Simulation summary

When Sc5Zr5Ga6 intermetallic [Amm2, no. 38] is calculated with r²SCAN, the free-carrier plasma frequency is 1.45 eV, the square root of the mean-square Fermi velocity is 1.50 ×10⁵ m/s, the interconnect figure of merit ρλ is 38.3 ×10⁻¹⁶ Ω m², the lowest Drude plasma frequency is 1.30 eV, the maximum plasma frequency is 1.53 eV and the ρ0λ along the best axis is 35.5 ×10⁻¹⁶ Ω m². When Sc2CuAu [Fm-3m] is calculated with r²SCAN, the free-carrier plasma frequency is 4.85 eV, the square root of the mean-square Fermi velocity is 5.33 ×10⁵ m/s and the interconnect figure of merit ρλ is 11.4 ×10⁻¹⁶ Ω m². We ran r²SCAN on praseodymium magnesium germanide (Pr4Mg5Ge6) [Cmc21, no. 36] and found that its free-carrier plasma frequency is 0.97 eV, its square root of the mean-square Fermi velocity is 3.15 ×10⁵ m/s, its interconnect figure of merit ρλ is 178 ×10⁻¹⁶ Ω m², its lowest Drude plasma frequency is 0.72 eV, its maximum plasma frequency is 1.18 eV and its ρ0λ along the best axis is 124 ×10⁻¹⁶ Ω m². We ran r²SCAN on iron cobalt gallium germanide (Fe4Co8GaGe3) [R-3m, no. 166] and found that its free-carrier plasma frequency is 5.24 eV, its square root of the mean-square Fermi velocity is 8.74 ×10⁵ m/s, its interconnect figure of merit ρλ is 16.0 ×10⁻¹⁶ Ω m², its lowest Drude plasma frequency is 4.74 eV, its maximum plasma frequency is 5.48 eV and its ρ0λ along the best axis is 14.4 ×10⁻¹⁶ Ω m². We ran r2SCAN+rVV10 on Y6Sb3As2Te [C2/m, no. 12] and found that its free-carrier plasma frequency is 3.07 eV, its square root of the mean-square Fermi velocity is 7.34 ×10⁵ m/s, its interconnect figure of merit ρλ is 38.8 ×10⁻¹⁶ Ω m², its lowest Drude plasma frequency is 2.89 eV, its maximum plasma frequency is 3.23 eV and its ρ0λ along the best axis is 35.2 ×10⁻¹⁶ Ω m². When magnesium palladium boride (Mg2Pd6B) [Fm-3m, no. 225] is calculated with r²SCAN, the free-carrier plasma frequency is 4.42 eV, the square root of the mean-square Fermi velocity is 6.65 ×10⁵ m/s and the interconnect figure of merit ρλ is 17.3 ×10⁻¹⁶ Ω m². We ran r²SCAN on Mg2Hf3Zr2 intermetallic [Cmmm, no. 65] and found that its free-carrier plasma frequency is 3.51 eV, its square root of the mean-square Fermi velocity is 3.73 ×10⁵ m/s, its interconnect figure of merit ρλ is 17.0 ×10⁻¹⁶ Ω m², its lowest Drude plasma frequency is 2.64 eV, its maximum plasma frequency is 3.88 eV and its ρ0λ along the best axis is 12.8 ×10⁻¹⁶ Ω m². We ran r2SCAN+rVV10 on cerium protactinium telluride (CePaTe4) [Imm2, no. 44] and found that its free-carrier plasma frequency is 2.60 eV, its square root of the mean-square Fermi velocity is 6.18 ×10⁵ m/s, its interconnect figure of merit ρλ is 54.5 ×10⁻¹⁶ Ω m², its lowest Drude plasma frequency is 0.28 eV, its maximum plasma frequency is 4.45 eV and its ρ0λ along the best axis is 19.6 ×10⁻¹⁶ Ω m². When Ga2Sr3GeSi [Imm2, no. 44] is calculated with r²SCAN, the free-carrier plasma frequency is 2.46 eV, the square root of the mean-square Fermi velocity is 4.81 ×10⁵ m/s, the interconnect figure of merit ρλ is 41.2 ×10⁻¹⁶ Ω m², the lowest Drude plasma frequency is 0.99 eV, the maximum plasma frequency is 3.14 eV and the ρ0λ along the best axis is 24.3 ×10⁻¹⁶ Ω m². When L12 La3In [Pm-3m] is calculated with r²SCAN, the free-carrier plasma frequency is 3.48 eV, the square root of the mean-square Fermi velocity is 3.64 ×10⁵ m/s, the interconnect figure of merit ρλ is 15.9 ×10⁻¹⁶ Ω m² and the current spin polarization is 7 %. We ran r²SCAN on TaVNiPt intermetallic [Pmmm, no. 47] and found that its free-carrier plasma frequency is 5.60 eV, its square root of the mean-square Fermi velocity is 5.03 ×10⁵ m/s, its interconnect figure of merit ρλ is 8.40 ×10⁻¹⁶ Ω m², its lowest Drude plasma frequency is 5.53 eV, its maximum plasma frequency is 5.66 eV and its ρ0λ along the best axis is 8.11 ×10⁻¹⁶ Ω m². When MgPdCuAu [Pmmm] is calculated with r²SCAN, the free-carrier plasma frequency is 5.71 eV, the square root of the mean-square Fermi velocity is 9.84 ×10⁵ m/s, the interconnect figure of merit ρλ is 15.8 ×10⁻¹⁶ Ω m², the lowest Drude plasma frequency is 4.70 eV, the maximum plasma frequency is 6.24 eV and the ρ0λ along the best axis is 13.3 ×10⁻¹⁶ Ω m². We ran r²SCAN on Sr2AuZn4Al3 intermetallic [P-4m2, no. 115] and found that its free-carrier plasma frequency is 5.29 eV, its square root of the mean-square Fermi velocity is 6.68 ×10⁵ m/s, its interconnect figure of merit ρλ is 13.2 ×10⁻¹⁶ Ω m², its lowest Drude plasma frequency is 4.40 eV, its maximum plasma frequency is 5.69 eV and its ρ0λ along the best axis is 11.4 ×10⁻¹⁶ Ω m². We ran r²SCAN on RuPd4Pt5 intermetallic [P4/mmm, no. 123] and found that its free-carrier plasma frequency is 5.33 eV, its square root of the mean-square Fermi velocity is 3.28 ×10⁵ m/s, its interconnect figure of merit ρλ is 6.74 ×10⁻¹⁶ Ω m², its lowest Drude plasma frequency is 3.79 eV, its maximum plasma frequency is 5.95 eV and its ρ0λ along the best axis is 5.32 ×10⁻¹⁶ Ω m². We ran r²SCAN on Y3Ag2Al7 intermetallic [R-3m, no. 166] and found that its free-carrier plasma frequency is 3.61 eV, its square root of the mean-square Fermi velocity is 5.30 ×10⁵ m/s, its interconnect figure of merit ρλ is 21.5 ×10⁻¹⁶ Ω m², its lowest Drude plasma frequency is 3.32 eV, its maximum plasma frequency is 3.75 eV and its ρ0λ along the best axis is 19.9 ×10⁻¹⁶ Ω m². When calcium rhodium palladium germanide (Ca2RhPd3Ge4) [P-4m2, no. 115] is calculated with r²SCAN, the free-carrier plasma frequency is 4.51 eV, the square root of the mean-square Fermi velocity is 5.89 ×10⁵ m/s, the interconnect figure of merit ρλ is 15.2 ×10⁻¹⁶ Ω m², the lowest Drude plasma frequency is 2.16 eV, the maximum plasma frequency is 5.31 eV and the ρ0λ along the best axis is 10.9 ×10⁻¹⁶ Ω m². We ran r²SCAN on zirconium titanium germanide (ZrTi2Ge) [Cmcm, no. 63] and found that its free-carrier plasma frequency is 3.13 eV, its square root of the mean-square Fermi velocity is 2.76 ×10⁵ m/s, its interconnect figure of merit ρλ is 14.3 ×10⁻¹⁶ Ω m², its lowest Drude plasma frequency is 2.03 eV, its maximum plasma frequency is 4.00 eV and its ρ0λ along the best axis is 8.81 ×10⁻¹⁶ Ω m². We ran r²SCAN on gallium vanadium sulfide (GaVS2) [P-6m2, no. 187] and found that its free-carrier plasma frequency is 2.82 eV, its square root of the mean-square Fermi velocity is 3.49 ×10⁵ m/s, its interconnect figure of merit ρλ is 23.7 ×10⁻¹⁶ Ω m², its lowest Drude plasma frequency is 2.41 eV, its maximum plasma frequency is 3.00 eV and its ρ0λ along the best axis is 19.9 ×10⁻¹⁶ Ω m². We ran r²SCAN on ScBeB4 [Pbam] and found that its free-carrier plasma frequency is 4.74 eV, its square root of the mean-square Fermi velocity is 8.48 ×10⁵ m/s, its interconnect figure of merit ρλ is 20.0 ×10⁻¹⁶ Ω m², its lowest Drude plasma frequency is 3.04 eV, its maximum plasma frequency is 6.96 eV and its ρ0λ along the best axis is 9.70 ×10⁻¹⁶ Ω m². When NpMn2Ge2 [I4/mmm] is calculated with r²SCAN, the free-carrier plasma frequency is 1.63 eV, the square root of the mean-square Fermi velocity is 2.60 ×10⁵ m/s, the interconnect figure of merit ρλ is 51.7 ×10⁻¹⁶ Ω m², the lowest Drude plasma frequency is 1.52 eV, the maximum plasma frequency is 1.84 eV and the ρ0λ along the best axis is 41.6 ×10⁻¹⁶ Ω m². We ran r2SCAN+rVV10 on La2FeCo intermetallic [R3m, no. 160] and found that its free-carrier plasma frequency is 2.94 eV, its square root of the mean-square Fermi velocity is 3.68 ×10⁵ m/s, its interconnect figure of merit ρλ is 21.8 ×10⁻¹⁶ Ω m², its lowest Drude plasma frequency is 2.48 eV, its maximum plasma frequency is 3.14 eV and its ρ0λ along the best axis is 19.4 ×10⁻¹⁶ Ω m². When K2Mg5Pb3 intermetallic [I4/mmm, no. 139] is calculated with r²SCAN, the free-carrier plasma frequency is 1.82 eV, the square root of the mean-square Fermi velocity is 3.23 ×10⁵ m/s, the interconnect figure of merit ρλ is 52.8 ×10⁻¹⁶ Ω m², the lowest Drude plasma frequency is 0.45 eV, the maximum plasma frequency is 2.21 eV and the ρ0λ along the best axis is 36.3 ×10⁻¹⁶ Ω m². We ran r²SCAN on InGa intermetallic [Pmmn, no. 59] and found that its free-carrier plasma frequency is 10.16 eV, its square root of the mean-square Fermi velocity is 14.7 ×10⁵ m/s, its interconnect figure of merit ρλ is 7.30 ×10⁻¹⁶ Ω m², its lowest Drude plasma frequency is 9.09 eV, its maximum plasma frequency is 11.51 eV and its ρ0λ along the best axis is 5.90 ×10⁻¹⁶ Ω m². When iridium indium boride (Ir2In2B) [Immm, no. 71] is calculated with r²SCAN, the free-carrier plasma frequency is 5.56 eV, the square root of the mean-square Fermi velocity is 8.19 ×10⁵ m/s, the interconnect figure of merit ρλ is 13.7 ×10⁻¹⁶ Ω m², the lowest Drude plasma frequency is 4.01 eV, the maximum plasma frequency is 7.16 eV and the ρ0λ along the best axis is 8.53 ×10⁻¹⁶ Ω m².